Simulation summary

revPBE+D3(BJ) gives Hg2SeS [P-4m2, No. 115] ((100) biaxial strain, ε = -3.6%) a mean atomic volume of 26.6 Å³ per atom.